DFT results

| Crystal | Space group | System | Theory | Remark | Isotropic component of the ⁹¹Zr hyperfine tensor [MHz] |
|---|---|---|---|---|---|
| HfZrO4 | Pc | Sc on Hf's site next to interstitial H, polar orthorhombic phase, Hf and Zr in alternate (001) planes, charge +1, spin 1/2, about C1 symmetry, nucleus: Zr with 7 O at 2.02 to 2.28 Å, 2.28 Å from the atom with the most spin | PBEsol on HSE06 geometries | the isotropic part is numerically unsure by about 3 MHz; the isotropic part lacks core polarization | 5.70 |
| baddeleyite (O₂Zr) | - | substitutional Mn on the Zr site (MnZr), charge +2, spin 1/2, about C1 symmetry, nucleus: Zr with 7 O at 2.03 to 2.33 Å, 3.94 Å from the atom with the most spin | HSE06 hybrid DFT | hardly checked against measurements for such a metal; the ground state is unsure; may be spin-contaminated; the isotropic part is numerically unsure by about 3 MHz; the isotropic part lacks core polarization | -19.0 |